First-principles data

## bare ruthenium(0001), reaction [C4H9S]* + Hf(NMe2)4 → NMe2* + [C4H9S]Hf(NMe2)3 (Hf(NMe2)4 = tetrakis(dimethylamido)hafnium) at a full inhibitor layer of butanethiol (bound by BuSH → C4H9S* + ½ H2; 5.7 per nm²), supercell area 1.57 nm², p_gas = 10 Pa
transition-state theory on optB88-vdW//r2SCAN+rVV10 results
remark: not checked against measurements; a surface atom is drawn up, over an unknown barrier; an inhibitor lifts off the surface, over an unknown barrier; from a constrained structure, not a true saddle; with estimated vibrations
log10 of the forward rate constant from the adsorbed state (s⁻¹) at 250 °C: -39.3

## tungsten disilicide [I4/mmm], isolated [001] wire in vacuum, 0.63 nm in diameter,, 18-atom W6Si12 repeat unit
r²SCAN results
remark: this method missed its lab check on elements' work functions
electron work function: 4.60 eV

## gas-phase reaction TaMe5 + HF → TaMe4F + CH4
PBE0-D3(BJ) results
reaction enthalpy ΔH_r at T = 298 K: -203.3 kJ mol⁻¹
reaction entropy change at 298 K, 1 bar: 14 J/(mol K)

## gaseous Sn(OH)(acac), name: (acetylacetonato)(hydroxo)tin
ωB97M-V//ωB97X-D3(BJ) results
C 2p character of the excess-electron orbital in the relaxed anion: 64 %
O 2p character of the excess-electron orbital in the relaxed anion: 20 %
H 1s character of the excess-electron orbital in the relaxed anion: 9 %
fraction of the excess-electron orbital not spanned by the occupied free-atom shells at the anion equilibrium geometry: 4 %
root-mean-square orbital radius r_rms of the excess electron (relaxed anion): 2.1 angstrom

## H_i near the m-HfO2(001)/a-SiO2 interface, host a-SiO2, depth from interface 1: 1.6 Å, bonded neighbors: 1 O at q = +1, 1 Si at q = -1
TASK results
remark: one site in one model; includes a wider rearrangement of the stack; the H stays a proton, with its electrons on the stack's own atoms; the same calculation in HSE06 missed its lab check
spacing of the (q/q−1) and (q+1/q) charge transition levels, U_eff = ε(q/q−1) − ε(q+1/q), at q = 0: -2.92 eV

## aqueous half-reaction [WO(OH)4(H2O)]⁻ + H⁺ + e⁻ ⇌ [W(OH)5(H2O)]⁻
LC-ωPBE-D3(BJ)/SMD//B3LYP-D4 with no outer waters results
remark: the same calculation in ωB97M-V/SMD missed its lab check; the method's mean absolute error on like measurements is 0.44 V
standard electrode potential relative to the standard hydrogen electrode (SHE): -1.17 V

## gaseous GeMe3(OSiH3)⁺, doublet, cation of: trimethyl(siloxy)germane
ωB97X-D3(BJ) results
highest spin population of a single coordinated methyl group from Hirshfeld analysis: 0.67
Hirshfeld spin population on the siloxo ligand: 0.10

## otherwise clean Si (001)-2×1 surface with −3.0% in-plane lattice strain, reaction SiH3* → SiH2* + H* (decomposition of an adsorbed fragment; the group's H moves to a surface Si atom that is three or more bonds from its site, and its Si atom bonds to a surface Si atom that is two bonds from its site) at the two atoms of one dimer (Si-SiH3 and Si-H), 2.22 nm² slab cell
transition-state theory on r2SCAN+rVV10 results
remark: this method missed its lab check on barriers; a state with two lone dangling bonds may have a lower, spin-polarized form
log10 of the rate coefficient for crossing the barrier, in s⁻¹, at 400 °C: 3.6
log10 of the rate coefficient for crossing the barrier, in s⁻¹, at 600 °C: 5.4
log10 of the rate coefficient for crossing the barrier, in s⁻¹, at 800 °C: 6.6
log10 of the rate coefficient for crossing the barrier, in s⁻¹, at 1000 °C: 7.4

## non-crystalline In-Zn oxide of metal composition In:Zn = 1:1, O atom (bonded to 2 In and 2 Zn; 3.15 Å from the defect) at interstitial H (charge -1; as H on metal; nearest metals In at 1.7 Å, In at 1.9 Å, In at 2.7 Å, In at 2.8 Å and In at 3.4 Å)
r²SCAN results
remark: not checked against measurements; a learned potential made the glass; usually not the lowest form at this charge; without the cell's charged background, about 0.2 eV higher per unit of positive charge; with the core hole its sign may differ
initial-state contribution to the O 1s binding energy shift from the average over O atoms in the defect-free film: 0.36 eV
initial-state O 1s core-level binding energy shift relative to the same atom in the defect-free structure: 0.20 eV

## SiH2I2/InP(110) adsorption system with a bare substrate, molecular adsorbate, areal density 0.68 nm⁻²
rev-vdW-DF2//r2SCAN+rVV10 results
remark: the same calculation in r2SCAN+rVV10 missed its lab check; at best metastable, as a reacted form is lower in r2SCAN+rVV10
E_slab+ads − E_slab − E_ads,free: -0.83 eV

## non-crystalline In-Ga oxide of metal composition In:Ga = 3:1, In atom (bonded to 5 O; 3.76 Å from the defect) at an O vacancy (charge 0; the missing O was bonded to 4 In; nearest metals In at 1.9 Å, In at 2.1 Å, In at 2.3 Å, In at 3.0 Å and Ga at 3.2 Å)
r²SCAN results
remark: not checked against measurements; a learned potential made the glass; it may ionize in a larger cell; with the core hole its sign may differ
initial-state contribution to the In 1s binding energy shift from the average over In atoms in the defect-free film: 0.10 eV
initial-state In 1s core-level binding energy shift relative to the same atom in the defect-free structure: -0.03 eV

## platinum silicide [Pnma], migration of a lattice Pt atom into a neighboring V_Pt site, jump distance 2.87 Å, fractional displacement (-0.5, 0, 0.12)
PBEsol + a wind-force scattering model results
remark: the same calculation in r2SCAN missed its lab check; the crystal distorts easily, so it may depend on the cell; its sign is often wrong in transition metals
wind effective valence times resistivity, K, with the current parallel to the atomic jump (negative sign for a wind force along the electron flow): -493 μΩ-cm
electromigration wind-force coefficient K, Z*_wind × ρ, with j ∥ a (negative = force in the direction of electron flow): -381 μΩ-cm